First-principles data

Within PBEsol+D3(BJ), Ca3MgF8 in Immm (remark: doubtful: it includes the strain energy of another functional's geometry) is found to have a mixing energy relative to MgF₂ and CaF₂ in the P42/mnm structure of 20.60 meV per atom.